crystal & symmetry & theory & net spin moment [μB per atom] \\
\hline
Al2ZnRe2Si & P4mm & r2SCAN & 0.00 \\